When a Fe3Pt(100) slab in I4/mmm (d_slab = 9.1 Å) is calculated with MACE-MPA-0 (machine-learned potential), the surface formation energy is 2.13 J/m2.

When the (110) surface of V2MoSi in Ama2 (7.7 Å film) is calculated with HSE06 (remark: doubtful: it includes the strain energy of another functional's geometry), the surface formation energy is 2.96 J/m2.

When a Pd2AuBi4(10-11) slab in R-3m (d_slab = 7.8 Å) is calculated with HISS (remark: doubtful: it includes the strain energy of another functional's geometry), the surface formation energy is 0.42 J/m2.

We ran r2SCAN+SOC on a Sc8Ta(001) slab in I4/mmm (d_slab = 6.7 Å) and found that its surface formation energy is 1.31 J/m2.

When the (11-20) surface of Mg4PtPdGe2 in P-6m2 (8.8 Å film) is calculated with PBEsol, the surface formation energy is 0.98 J/m2.

We ran LDA on a Sc2CoAl3(10-10) slab in P6_3/mmc (d_slab = 13.6 Å) (remark: doubtful: it includes the strain energy of another functional's geometry) and found that its surface formation energy is 1.66 J/m2.

When a Sc2C(10-11) slab in R-3m (d_slab = 14.1 Å) is calculated with HISS (remark: doubtful: it includes the strain energy of another functional's geometry), the surface formation energy is 1.79 J/m2.

When a BaPdAg2In4(10-10) slab in R-3m (d_slab = 6.7 Å) is calculated with HSEsol (remark: doubtful: it includes the strain energy of another functional's geometry), the surface formation energy is 0.85 J/m2.

We ran optB86b-vdW on a MgAg2TeSe4(110) slab in Imma (d_slab = 13.9 Å) (remark: doubtful: it includes the strain energy of another functional's geometry) and found that its surface formation energy is 0.45 J/m2.

We ran HSE06 on an ordered Ta0.5Nb0.5W(110) slab in Fm-3m (d_slab = 6.8 Å) (remark: doubtful: it includes the strain energy of another functional's geometry) and found that its surface formation energy is 3.23 J/m2.

When a FeCo4Ni(11-20) slab in P3m1 (d_slab = 7.4 Å) is calculated with HSE06 (remark: doubtful: it includes the strain energy of another functional's geometry), the surface formation energy is 1.23 J/m2.

We ran LDA on a FeN2(010) slab in Pnnm (d_slab = 6.8 Å) (remark: doubtful: it includes the strain energy of another functional's geometry) and found that its surface formation energy is 2.21 J/m2.

We ran PBEsol on a SrAu2Zn2(100) slab in P4/nmm (d_slab = 6.8 Å) and found that its surface formation energy is 0.84 J/m2.

We ran HSEsol on the (10-10) surface of Sc3GaO in P63/mmc (10.5 Å film) (remark: doubtful: it includes the strain energy of another functional's geometry) and found that its surface formation energy is 1.38 J/m2.

When a W4Pt5Cu(101) slab in P4/mmm (d_slab = 10.8 Å) is calculated with PBEsol, the surface formation energy is 2.87 J/m2.

When a Hf2MoPtSi2(100) slab in Pmn2_1 (d_slab = 11.1 Å) is calculated with r2SCAN+rVV10, the surface formation energy is 2.74 J/m2.

We ran rMS-RPBEl on a Rh2WO6(001) slab in P4_2/mnm (d_slab = 18.0 Å) (remark: doubtful: it includes the strain energy of another functional's geometry) and found that its surface formation energy is 1.26 J/m2.

When the (11-20) surface of MgBe2P2 in P-3m1 (10.9 Å film) is calculated with SevenNet-0+D3(BJ) (machine-learned potential), the surface formation energy is 1.31 J/m2.

When a Sc7Co2S2(010) slab in Imm2 (d_slab = 20.3 Å) is calculated with LDA (remark: doubtful: it includes the strain energy of another functional's geometry), the surface formation energy is 2.00 J/m2.

When a Sc3Pt2(10-10) slab in P-3m1 (d_slab = 11.8 Å) is calculated with LDA (remark: doubtful: it includes the strain energy of another functional's geometry), the surface formation energy is 1.95 J/m2.

We ran PET-OMat-S (machine-learned potential) on a Co3Cu(110) slab in P4/mmm (d_slab = 3.5 Å) and found that its surface formation energy is 2.23 J/m2.

We ran SevenNet-l3i5 (machine-learned potential) on a Nb6NiCu(100) slab in I4/mmm (d_slab = 9.3 Å) and found that its surface formation energy is 1.71 J/m2.

When a Pt5Zn(101) slab in P4/mmm (d_slab = 10.7 Å) is calculated with HSE06 (remark: doubtful: it includes the strain energy of another functional's geometry), the surface formation energy is 1.66 J/m2.

When a Mg5Bi(10-10) slab in P-62m (d_slab = 19.2 Å) is calculated with PET-OMat-S (machine-learned potential), the surface formation energy is 0.60 J/m2.